compound & system & functional & remark & standard Gibbs energy change at 25 °C [kJ/mol] \\
\hline
the aqueous conversion of [Co(C6H4O2)(OH)(H2O)]⁻ (distorted tetrahedral, quartet, ligand bound by 2 phenolic O) to [Co(C6H5O2)(OH)2(H2O)]⁻ (tetrahedral, quartet, ligand bound by 1 phenolic O, protonated at phenolic O) & balanced by liquid water; ligand, in any protonation state: catecholate & LC-ωPBE-D3(BJ)/SMD//B3LYP-D4 with no outer waters & not checked against measurements & 32.5 \\
aqueous conversion of [RuF(OH)3(H2O)2] (octahedral, triplet) to [RuF(OH)3(H2O)2] (octahedral, singlet) & - & LC-ωPBE-D3(BJ)/SMD//B3LYP-D4 with no outer waters & not checked against measurements & 47.2 \\